DFT results

monoclinic InBP2 (#12) by PBE -> DOS near EF (about ±0.2 eV) 0.245 states/eV per atom